DFT results

Calculations on Si solute at the Σ11 (332)/[1-10] symmetrical tilt grain boundary of bcc W (one solute atom per 0.94 nm²) with DFT (r2SCAN) (remark: this method missed its lab check) yield a segregation energy at the most stable site, relative to a substitutional site in bulk W (negative = favorable segregation) of -1.36 eV.